DFT results

compound  symmetry  system  functional  remark  result
LiCo2O4  P2/m  neutral Li vacancy (V_Li), 28-atom simulation cell  DFT-PBE  doubtful  D(E) averaged from about 0.4 eV below to about 0.4 eV above E_F 0.577 states/eV per atom; DOS spin polarization near E_F -66.88 %
ReGe2  C2/m  (100) surface, 4.0 Å film  DFT-PBEsol  -  workfunction 4.64 eV
EuSrAsI  R3m  -  DFT-PBEsol  -  formation energy per atom -1.52 eV per atom
VIrO4(100)  Cmmm  12.6 Å thick film  RPBE  -  D(E) averaged from about 0.2 eV below to about 0.2 eV above E_F 0.766 states/eV per atom
ordered AlP0.5As0.5  R3m  -  DFT-PBE  -  length of lattice vector a 3.973 Å; c lattice constant 38.91 Å
Pt4Ni3  Cm  -  EAM (force field)  -  polycrystalline shear modulus in the Voigt-Reuss-Hill approximation 56.13 GPa; Hill-averaged Young's modulus 155.1 GPa
Rb2NiTe2(010)  Immm  8.2 Å thick film  DFT-PBE  -  specific surface energy 0.28 J m-2
Mg3B2O6  Pnnm  neutral H interstitial (H_i), 44-atom simulation cell  DFT-PBE  -  net spin magnetic moment per cell 1 Bohr magnetons; maximum atom-resolved spin moment 0.266 Bohr magnetons